Computed values

When Mg on C's site in C (space group Fd-3m) (neutral, 2 unpaired electrons) is calculated with PBEsol (remark: rough, as its spin state depends on the k-points), the distance from Mg to C (the nearest C) is 1.83 Å and the distance from Mg to C (the 2nd to 4th nearest C) is 1.86 Å.